First-principles data

Dy₃NiGaSe₇ (P6₃)
functional: r2SCAN
stiffness matrix element C11: 96.1 GPa
stiffness matrix element C12: 33.4 GPa
stiffness matrix element C13: 40.2 GPa
stiffness matrix element C33: 101 GPa
stiffness matrix element C44: 32.4 GPa